Formula; Case; Theory; Remark; Electron affinity [eV]
GeC; isolated sheet, double layer, interlayer rotation 180°, C at the Ge top site; HSE06; -; 2.71
WS2; isolated sheet, 2L, θ = 180°, S atop S; optB88-vdW; -; 4.14
Sb2SSeTe; isolated sheet; HSE03; doubtful; 4.87
WSSe; isolated sheet, double layer, interlayer rotation 180°, S at the Se top site; rSCAN; doubtful; 3.38
InGaS2; isolated sheet, 2L, θ = 0°, S-over-hollow registry; LDA; doubtful; 4.55
SnSe2; isolated sheet, two monolayers in the same orientation, selenium above selenium; PBE+D3(BJ); -; 5.23
SnZnTe2; isolated sheet, 2L, θ = 180°, Te atop Te; HSEsol; doubtful; 5.38
SnZnSe2; isolated sheet, two monolayers in the same orientation, selenium above selenium; PBE+D3; doubtful; 5.62
SnBiSbTe4; isolated sheet, two monolayers in the same orientation, tellurium above bismuth; optB88-vdW; doubtful; 4.67
SbBiSeTe2; sheet, two layers, turned 180°, Te over Te; PBE+D3(BJ); doubtful; 4.35
BN; isolated sheet, two monolayers stacked with a 180° twist, nitrogen over hollow sites; PBE+D2; -; 1.90
Al2SeS; isolated sheet, double layer, interlayer rotation 180°, Se at the S top site; revPBE+D3(BJ); doubtful; 4.05
PtSSe; isolated sheet, double layer, interlayer rotation 180°, Se at the Pt top site; LDA; doubtful; 5.62
BP; sheet, two layers, parallel, B over B; HSE06; -; 4.35
ScSbSe2Te; isolated sheet; LDA; doubtful; 4.05
CdInAlS4; isolated sheet; LDA; doubtful; 4.36